[r2SCAN+rVV10] P21/c Hf0.5Zr0.5O2 with 3.12% of the cations replaced by Ba and 6.25% by Ta, cell and ions relaxed to zero stress, single Zr15Hf14Ta2BaO64 SQS cell: effective coordination number around Ta = 6.7, average bond length lav of Ta = 2.047 angstrom, effective coordination number around Hf = 6.7, average bond length lav of Hf = 2.128 angstrom, effective coordination number around Zr = 6.7, average bond length lav of Zr = 2.142 angstrom
[DFT-r2SCAN] amorphous gallium zinc oxide with an atomic Ga:Zn ratio of 1:2, O atom (bonded to 1 Ga and 2 Zn; 2.67 Å from the defect) at an O vacancy (charge +2; the missing O was bonded to 1 Ga and 3 Zn; nearest metals Ga at 2.1 Å, Zn at 2.3 Å, Zn at 2.4 Å, Zn at 2.5 Å and Zn at 3.2 Å) (remark: not checked against measurements; a learned potential made the glass; without the cell's charged background, about 0.2 eV higher per unit of positive charge; with the core hole its sign may differ): initial-state oxygen 1s core-electron binding energy minus its mean value in the film without defects = -0.06 eV, ΔEB(O 1s, initial state) with respect to the same site in the defect-free cell = 0.36 eV
[r2SCAN+rVV10] bulk MgCl2 (R-3m), etch reaction MgCl2(s) + dmpe(g) → MgCl2(dmpe)(g) (dmpe = 1,2-bis(dimethylphosphino)ethane): ΔE_rxn per atom removed (overall reaction) = 0.83 eV
[binary-encounter-Bethe (BEB) theory on G0W0 levels//ωB97X-D3(BJ)] gaseous GaH(NH3), name: amminehydridogallium (remark: not checked against measurements): electron energy at which the ionization cross section peaks = 64 eV
[r2SCAN ΔSCF] amorphous In-Ga-Zn oxide (In:Ga:Zn = 1:4:1), Ga atom (neighbours O at 1.82, 1.86, 1.89 and 1.94 Å; nearest metal In at 3.01 Å; 1.73 Å from the defect) at an O vacancy (charge +2; the missing O was bonded to 3 Ga; nearest metals Ga at 1.7 Å, Ga at 2.3 Å, Ga at 2.3 Å, Ga at 3.4 Å and Ga at 3.6 Å) (remark: not checked against measurements; a learned potential made the glass; without the cell's charged background, about 0.2 eV higher per unit of positive charge): gallium 2p core-level binding energy minus its mean value in the film without defects = 0.37 eV
[PBEsol on HSE06 geometries] wurtzite AlN (P63mc, no. 186), Y incorporated on the Al sublattice next to an Al monovacancy (Y_Al–V_Al), charge -2, spin 1/2, about Cs symmetry, nucleus: Al with 5 N at 1.86 to 2.23 Å, 1.86 Å from the atom with the most spin: aluminum-27 nuclear quadrupole coupling eQV_zz/h = 9.04 MHz, net unpaired spin inside the atomic Voronoi polyhedron = -0.006 electrons
[HSE06 ΔSCF on r2SCAN geometries] amorphous Ga-Zn oxide (Ga:Zn = 2:1), Zn atom (with a share of the trapped electrons; neighbours O at 1.98, 1.99 and 2.14 Å; nearest metal Ga at 2.44 Å; 3.31 Å from the defect) at interstitial H (charge -1; as a hydroxyl; nearest metals Ga at 2.4 Å, Zn at 2.7 Å, Ga at 2.7 Å, Ga at 3.0 Å and Zn at 3.1 Å) (remark: not checked against measurements; a learned potential made the glass; metals trap two of the electrons; without the cell's charged background, about 0.2 eV higher per unit of positive charge): zinc 2p core-level binding energy minus its mean value in the film without defects = -0.21 eV
[r2SCAN molecular dynamics] 1L MoS2 + 8.6 O nm⁻², recoil ejection of SO from the surface, E_recoil = 3.075 eV applied to SO as a whole along the outward surface normal, 2 S-O surface bonds, S 3.25 Å below the topmost atom, 1.40 nm² cell, 0 K, single trajectory, desorbing fragment = kicked atoms and any ligands dragged along, minus those lost (remark: may be off, as the trajectory didn't conserve energy well): inward force on the departing fragment at 15.52 fs = 1.60 eV/Å, inward force on the departing fragment at 33.97 fs = 0.75 eV/Å, inward force on the departing fragment at 53.7 fs = 0.39 eV/Å, inward force on the departing fragment at 74.37 fs = -0.01 eV/Å, inward force on the departing fragment at 95.37 fs = 1.35 eV/Å, inward force on the departing fragment at 119.37 fs = -0.55 eV/Å